With r2SCAN, we obtain for the F-doped Σ3 (111)[1-10] coherent twin grain boundary of fcc Cu (substituting for Cu, 3.01 solute atoms per nm²) (remark: the solute's site lies off the boundary plane) a minimum F-Cu distance of 2.23 Å, a Bader charge on the fluorine solute of -0.75 e and a change in grain boundary normal expansion with respect to the clean boundary of 0.03 Å.